Crystal & Symmetry & Case & Theory & Remark & Result \\
\hline
bimolecular gas-phase exchange MoH$_2$Cl$_3$ + BH$_3$ → MoH$_3$Cl$_2$ + BH$_2$Cl & - & - & r2SCAN-D4//ωB97X-D3(BJ) & not checked against measurements & reaction enthalpy at 298 K 3.2 kJ/mol \\
first transition state in the aqueous oxidation of the Si-C bond of Si(OH)F2-CH2SiH3 (a cluster model of SiC or SiCO) by H2O2 & - & 3 further explicit waters, etchant at 1 mol/L, multistep oxidation; at this point: Si-O forms and H transfer & ωB97M-V/SMD//B3LYP-D4 & - & Si-C Wiberg bond order (bond to the leaving group) 0.76; intrinsic atomic orbital charge on the central Si 1.87 e; intrinsic atomic orbital charge on the leaving C -1.13 e; Si-O Wiberg bond order (forming bond) 0.40 \\
cubic Y2O3 & Ia-3 & Ge on Y's site next to a vacancy of Y, charge -2, on the Y site with 6 O at 2.28 Å and the Y site with 6 O at 2.25 to 2.33 Å, atom: O with 3 Y at 2.13 to 2.24 Å, 2.6 Å from the defect & DFT-r2SCAN & - & Bader charge of O (ground state) -1.43 e; change in the Bader charge of O (from the perfect crystal) 0.04 e \\
Me-amd adsorbed on Al-terminated NiAl(100) & - & Me-amd: N,N'-dimethylacetamidinate & optB88-vdW//rev-vdW-DF2 & the same calculation in rev-vdW-DF2 missed its lab check & formation energy (against CH4(g), NH3(g) and H2(g)) 1.34 eV \\
monoclinic ZrO$_2$ & - & Al-La pair (Al$_{\mathrm{Zr}}$–La$_{\mathrm{Zr}}$), charge -2, atom: Zr with 7 O at 2.07 to 2.33 Å, 3.3 Å from the defect & DFT-r2SCAN & - & Bader charge of Zr (ground state) 2.63 e; change in the Bader charge of Zr (from the perfect crystal) -0.03 e \\
(001)Si/Si$_4$O$_5$N$_2$ structure & - & N vacancy (charge +1; 1.6 Å into the amorphous Si4O5N2 from the interface; nearest its centre are Si at 1.5 Å, Si at 1.6 Å and N at 2.5 Å) in a stack & PBEsol on HSE06 geometries & atoms' shifts narrowly missed their lab check; one small model of the interface & initial-state Si 2p binding-energy shift caused by the defect (one atom 1.5 Å from the defect's centre) 0.37 eV; initial-state Si 2p binding-energy shift caused by the defect (one atom 1.6 Å from the defect's centre) 0.36 eV; initial-state N 1s binding-energy shift caused by the defect (one atom 2.5 Å from the defect's centre, the lower in value of 2 sorts there) 0.55 eV; initial-state N 1s binding-energy shift caused by the defect (one atom 2.5 Å from the defect's centre, the higher in value of 2 sorts there) 0.61 eV; initial-state O 1s binding-energy shift caused by the defect (one atom 2.7 Å from the defect's centre) 0.86 eV; initial-state N 1s binding-energy shift caused by the defect (one atom 2.7 Å from the defect's centre) 0.46 eV \\
amorphous Ga-Zn oxide (Ga:Zn = 1:1) & - & O atom (bonded to 2 Ga and 1 Zn; 3.36 Å from the defect) at an O vacancy (charge 0; the missing O was bonded to 4 Zn; nearest metals Zn at 1.8 Å, Zn at 1.8 Å, Zn at 1.9 Å, Zn at 3.0 Å and Ga at 3.3 Å) & DFT-r2SCAN & not checked against measurements; a learned potential made the glass; with the core hole its sign may differ & initial-state O 1s binding-energy shift (relative to its element's mean in the defect-free film) 0.20 eV; initial-state O 1s binding-energy shift (relative to the same atom without the defect) 0.07 eV \\
anatase TiO2 & I41/amd & Cu migration by the interstitial mechanism, path: the lowest for long-range travel, charge +1 & DFT-r2SCAN & not checked against measurements & migration barrier 0.58 eV; migration volume (positive if pressure raises the barrier) 1.5 Å³; slope of the migration barrier with tensile biaxial strain in the (001) plane -12 meV/%; slope of the migration barrier with tensile strain under uniaxial stress along [100] (minimum over orientations) -71 meV/%; slope of the migration barrier with tensile strain under uniaxial stress along [100] (maximum over orientations) 61 meV/% \\
the reaction Al(CH3)2ClI* → Al(CH3)2Cl* + I* on Al/Cu-terminated η2-CuAl(001) (axes b < c < a) & - & - & rev-vdW-DF2 & this method missed its lab check & activation barrier from the adsorbed reactant 0.42 eV \\
Ti$_2$AlC & P6$_3$/mmc, no. 194 & MAX structure, stretched along [0001] with every other stress component held at zero & DFT-r2SCAN & not checked against measurements & engineering tensile strain at the peak stress 22.5 % \\
amorphous In-Ga-Zn oxide (In:Ga:Zn = 5:1:3) & - & O atom (bonded to 1 In, 1 Ga and 2 Zn; 3.71 Å from the defect) at interstitial H (charge -1; as H on metal; nearest metals Zn at 1.7 Å, Zn at 1.9 Å, In at 2.3 Å, Ga at 2.4 Å and Zn at 3.1 Å) & HSE06 on r2SCAN geometries & such values missed their lab check; a learned potential made the glass; usually not the lowest form at this charge & quadrupole coupling C_Q of ¹⁷O 2.15 MHz \\
formation of [CoBr(H$_2$O)$_5$]²⁺ from [Co(H$_2$O)$_6$]³⁺ and Br⁻ in aqueous solution with release of H$_2$O & - & - & ωB97M-V/SMD//B3LYP-D4 with 12 explicit outer waters & this method missed its lab check; the method's mean absolute error on like measurements is 2.5 log units; a species may have a lower form & log10 of the binding constant at 25 °C -0.7; standard Gibbs energy of reaction at 25 °C 4.0 kJ/mol \\